{"formula": "Nb5Pd2", "sg": "I4/mmm, tetragonal", "xc": "PBEsol", "energy of formation [eV per atom]": -0.19}